Calculated properties

compound  space group  system  method  result
CuPdZrSi2  No. 129  -  a learned potential, on a structure that the potential relaxed and DFT didn't  volume after relaxation with a machine-learning interatomic potential instead of DFT 14.89 A^3/atom; formation energy from a machine-learning potential on its own relaxed structure without DFT relaxation -0.635 eV atom⁻¹; energy relative to competing phases from a machine-learning potential, on a geometry optimized with the potential but not with DFT 50 meV/atom
NaAg2BiCl6  R-3  -  r²SCAN+rVV10  ρ 4.26 g/cm³; E_hull (compound itself excluded from the hull) 19 meV/atom; E_coh 2.96 eV atom⁻¹
HO–Si(O)–S–Si–OH dimers at +0.5% strain  -  -  DFT-PBE  combined strain and steric hindrance energy 0.59 eV per dimer; ionization potential 5.68 eV
AuCaSi  No. 44  -  DFT (r2SCAN)  ρ 7.33 g/cm³; E_hull (compound itself excluded from the hull) -9 meV/atom; E_coh 4.14 eV atom⁻¹; density of states at the Fermi level 0.29 per eV per atom
MnCl2  No. 164  -  r²SCAN+U  mean atomic volume 24.2 A^3/atom
Ac3SbSe3  R3c  -  r²SCAN+rVV10  mean atomic volume 31.0 A^3/atom
half-Heusler ZnNiSb  -  (110) surface plane  PET-MAD (on structures that it relaxed, not DFT)  activation energy for dissociative chemisorption of NH3(g) (ML potential energies and geometries) 0.34 eV; energy barrier for NH3(ads) dissociation from a machine learning force field (MLFF), with structures optimised by the same model 1.17 eV
Bi2LaBa3  No. 71  -  DFT-PBE  mean atomic volume 43.0 A^3/atom